Calculated properties

## InGaZnO4 in a low-density amorphous state at 5.24 g/cm³, O atom (neighbours Ga at 1.84 Å (which has 4 O), Ga at 1.96 Å (5 O), In at 2.11 Å (5 O); 2.43 Å from the defect) at an O vacancy (charge +2; the missing O was bonded to 1 In, 1 Ga and 1 Zn; nearest metals In at 2.5 Å, Zn at 2.7 Å, Ga at 2.8 Å, Zn at 3.0 Å and In at 3.1 Å)
LAK ΔSCF on r2SCAN geometries results
remark: not checked against measurements; a learned potential made the glass; without the cell's charged background, about 0.2 eV higher per unit of positive charge
core-level O 1s binding-energy shift (relative to its element's mean in the defect-free film): 0.89 eV

## (001) silicon with HfO2 over an interlayer of SiO2, O atom (bonded to 2 Si at 1.59 to 1.67 Å with an angle of 139°; 3.5 Å from the defect's centre; 0.8 Å into the amorphous SiO2 from the Si/SiO2 interface at the channel's lower face) at a Si dangling bond (backed by three Si) (charge -1; 0.4 Å into the Si from the Si/SiO2 interface at the channel's lower face) in a stack
PBEsol ΔSCF on HSE06 geometries results
remark: atoms' shifts narrowly missed their lab check; one small model of the interface
core-level O 1s binding-energy shift (relative to the same atom without the defect): -0.40 eV
initial-state part of the O 1s shift (relative to the same atom without the defect): -0.38 eV
final-state (screening) part of the O 1s shift (relative to the same atom without the defect): -0.02 eV